{"formula": "titanium tungsten nitride Ti2W3N5", "sg": "Amm2", "case": "(013) slab", "xc": "r2SCAN", "surface energy γ [J/m2]": 2.8}
{"formula": "ordered SnTe0.5Se0.5", "sg": "Pmc2_1", "xc": "r²SCAN+rVV10", "net magnetization [μB/atom]": 0.0}
{"formula": "thorium tin oxide Th3SnO7", "sg": "P4/nmm", "case": "(001) slab", "xc": "r2SCAN", "surface energy γ [J/m2]": 0.1}
{"formula": "tin sulfide SnS", "sg": "R3", "xc": "r²SCAN+rVV10", "calculated band gap [eV]": 1.6, "measured": "SnS (Pnma): band gap 1.08 eV (300 K, optical absorption)"}
{"formula": "scandium vanadium oxide ScV7O19", "sg": "P6_3mc", "xc": "r2SCAN", "optical dielectric constant calculated with r2SCAN": 3.29}
{"formula": "intermetallic Lu2CoRuGa2", "sg": "Pmc2_1", "xc": "r2SCAN", "largest site-resolved magnetic moment [Bohr magnetons]": 1.36, "magnetization [T]": 0.00, "absolute spin polarisation at the Fermi level [%]": 0.00, "min(E_non-FM) − EFM [meV per magnetic atom]": -41}
{"formula": "HoAl3", "sg": "P63/mmc", "case": "(20-21) surface", "xc": "r2SCAN", "surface energy γ [J/m2]": 1.3}
{"formula": "C14 TiCr2", "sg": "P63/mmc", "case": "no spin", "xc": "r2SCAN", "formation energy from the elements [eV per atom]": 0.1}
{"formula": "Na2MgSbBr", "sg": "P4/nmm", "xc": "optB86b-vdW", "atomic volume [Å³/atom]": 28}
{"formula": "CdZn2O3", "sg": "Cc", "xc": "r2SCAN", "shear modulus μ [GPa]": 30, "elastic modulus (E) [GPa]": 84}
{"formula": "arsenopyrite-type CoSb2(001)", "case": "spin polarization neglected", "xc": "r2SCAN", "surface energy γ [J/m2]": 1.0}
{"formula": "tantalum rhenium oxide TaReO6", "sg": "P2_1", "case": "Ag_{i}", "xc": "r2SCAN", "remark": "may include the filling of a band", "binding energy of a single interstitial Ag atom [eV]": -0.27}
{"formula": "ThCr2Si2-type LuIr2Si2(105)", "xc": "r2SCAN", "surface energy γ [J/m2]": 2.0}
{"formula": "zirconium lead boride Zr10Pb3B16", "sg": "P3m1", "xc": "r2SCAN", "formation energy from the elements [eV per atom]": -0.9}
{"formula": "LiCoP2O7", "sg": "C2", "xc": "r²SCAN+U", "largest site-resolved magnetic moment [Bohr magnetons]": 3.10, "magnetization [T]": 0.00, "min(E_non-FM) − EFM [meV per magnetic atom]": -16}
{"formula": "intermetallic Sr2PtZn", "sg": "P6_3/mmc", "xc": "r²SCAN+rVV10", "atomic volume [Å³/atom]": 32}